r²SCAN with HSE06 band edges + a polaron self-interaction correction predicts that an aluminum dopant on a zirconium site (AlZr) in ordered Hf₀.₅Zr₀.₅O₂ (space group Cmmm) (remark: such peaks were too low in GaN; this method missed its lab check on levels) has a luminescence band maximum for radiative capture of an electron by the defect with charge 0 of 2.93 eV.

r²SCAN+rVV10 with HSE06 band edges predicts that a potassium dopant on a tungsten site (KW) in 2H-S₂W (remark: not converged with the cell's size; a lower state may be missing; such peaks were too low in GaN) has a PL band maximum ħω_max for radiative capture of a VBM hole in charge state -2 of 0.79 eV.

r²SCAN with HSE06 band edges predicts that an aluminum interstitial defect (Alᵢ) in beta-MoSi₂ (space group P6₂22) (remark: an unsure finite-size correction; a charge may not be stable; a lower state may be missing; the guest may have taken a host atom's site; such peaks were too low in GaN; this method missed its lab check on levels) has a luminescence band maximum for radiative capture of an electron by the defect with charge +2 of 0.20 eV.

r²SCAN with HSE06 band edges predicts that Ru on Ti's site in tetragonal PbTiO3 (space group P4mm) (remark: such peaks were too low in GaN) has a luminescence band maximum for radiative capture of an electron by the defect with charge +1 of 1.21 eV.

r²SCAN with HSE06 band edges predicts that an aluminum interstitial defect (Alᵢ) in N₂OSi₂ (space group Cmc2₁) (remark: a lower state may be missing; the guest may have taken a host atom's site; such peaks were too low in GaN) has a PL band maximum ħω_max for radiative capture of a VBM hole in charge state 0 of 2.42 eV.

r²SCAN+rVV10 with HSE06 band edges gives a tungsten interstitial defect (Wᵢ) in 2H-MoS₂ (space group P6₃/mmc) (remark: a lower state may be missing; such peaks were too low in GaN) a luminescence band maximum for radiative capture of an electron by the defect with charge +2 of 0.76 eV.

r²SCAN with HSE06 band edges + a polaron self-interaction correction predicts that Sr on Zr's site in monoclinic ZrO2 (space group P21/c) (remark: a charge may not be stable; such peaks were too low in GaN) has a luminescence band maximum for radiative capture of an electron by the defect with charge -1 of 2.63 eV.

r²SCAN with HSE06 band edges predicts that a molybdenum dopant on an aluminum site (MoAl) in Al₂MgO₄ spinel (space group Fd3̄m) (remark: such peaks were too low in GaN) has a luminescence band maximum for radiative capture of an electron by the defect with charge +1 of 2.80 eV.

r²SCAN with HSE06 band edges predicts that a gold interstitial defect (Auᵢ) in anatase O₂Ti (remark: a lower state may be missing; such peaks were too low in GaN) has a PL band maximum ħω_max for radiative capture of a VBM hole in charge state +1 of 1.18 eV.

r²SCAN with HSE06 band edges predicts that Li on Si's site in beta-Si3N4 (space group P63/m) (remark: an unsure finite-size correction; such peaks were too low in GaN) has a luminescence band maximum for radiative capture of an electron by the defect with charge -2 of 2.46 eV.

r²SCAN with HSE06 band edges predicts that Ru on Ga's site in zinc-blende GaP (space group F-43m) (remark: such peaks were too low in GaN) has a PL band maximum ħω_max for radiative capture of a VBM hole in charge state -1 of 1.17 eV.

r²SCAN with HSE06 band edges predicts that interstitial Mg in CaF2 (space group Fm-3m) (remark: a lower state may be missing; the guest may have taken a host atom's site; the carriers may be the host's own; such peaks were too low in GaN) has a PL band maximum ħω_max for radiative capture of a VBM hole in charge state 0 of 6.11 eV.

r²SCAN+rVV10 with HSE06 band edges gives a tin dopant on a tellurium site (SnTe) in 2H-MoTe₂ (remark: such peaks were too low in GaN) a PL band maximum ħω_max for radiative capture of a VBM hole in charge state -1 of 0.46 eV.

r²SCAN with HSE06 band edges + a polaron self-interaction correction predicts that Mg on Al's site in alpha-AlF3 (space group R-3c) (remark: such peaks were too low in GaN; this method missed its lab check on levels) has a luminescence band maximum for radiative capture of an electron by the defect with charge 0 of 5.15 eV.

r²SCAN with HSE06 band edges predicts that a silicon dopant on a magnesium site (SiMg) in rutile F₂Mg (space group P4₂/mnm) (remark: such peaks were too low in GaN) has a PL band maximum ħω_max for radiative capture of a VBM hole in charge state 0 of 2.96 eV.

r²SCAN with HSE06 band edges predicts that a substitutional tellurium dopant (TeSi) in diamond cubic Si (space group Fd3̄m) (remark: such peaks were too low in GaN) has a PL band maximum ħω_max for radiative capture of a VBM hole in charge state +1 of 0.59 eV.

r²SCAN with HSE06 band edges predicts that Ta on Al's site in YAl3N4 (space group Cm) (an ordered alloy, on the 2a site with 4 N neighbours at a mean 1.95 Å) (remark: such peaks were too low in GaN) has a PL band maximum ħω_max for radiative capture of a VBM hole in charge state +1 of 2.01 eV.

r²SCAN with HSE06 band edges gives an arsenic interstitial defect (Asᵢ) in beta-Ga₂O₃ (remark: a lower state may be missing; such peaks were too low in GaN) a PL band maximum ħω_max for radiative capture of a VBM hole in charge state +1 of 1.11 eV.

r²SCAN with HSE06 band edges gives As on Ba's site in tetragonal BaTiO3 (space group P4mm) (remark: the perfect host is probably unstable at 0 K; such peaks were too low in GaN) a luminescence band maximum for radiative capture of an electron by the defect with charge +2 of 1.38 eV.

r²SCAN+rVV10 with HSE06 band edges gives a titanium interstitial defect (Tiᵢ) in AlSb (space group F4̄3m) (remark: a lower state may be missing; a charge may not be stable; such peaks were too low in GaN) a luminescence band maximum for radiative capture of an electron by the defect with charge +2 of 1.43 eV.

r²SCAN with HSE06 band edges gives a copper dopant on a silicon site (CuSi) in alpha-quartz O₂Si (space group P3₂21) (remark: an unsure finite-size correction; such peaks were too low in GaN; this method missed its lab check on levels) a PL band maximum ħω_max for radiative capture of a VBM hole in charge state -2 of 4.03 eV.

r²SCAN with HSE06 band edges predicts that a chromium dopant on an aluminum site (CrAl) in ordered Sc₀.₁₂₅Al₀.₈₇₅N (space group Cm) (an ordered alloy, on the 2a site with 4 N neighbours at a mean 1.91 Å) (remark: such peaks were too low in GaN; this method missed its lab check on levels) has a PL band maximum ħω_max for radiative capture of a VBM hole in charge state 0 of 2.03 eV.

r²SCAN with HSE06 band edges predicts that a palladium dopant on a hafnium site (PdHf) in monoclinic HfO₂ (space group P2₁/c) (remark: a charge may not be stable; such peaks were too low in GaN) has a luminescence band maximum for radiative capture of an electron by the defect with charge -1 of 1.20 eV.

r²SCAN with HSE06 band edges predicts that an argon interstitial defect (Arᵢ) in B-O₅Ta₂ (remark: a lower state may be missing; the carriers may be the host's own; the guest may have taken a host atom's site; such peaks were too low in GaN) has a luminescence band maximum for radiative capture of an electron by the defect with charge +3 of 2.24 eV.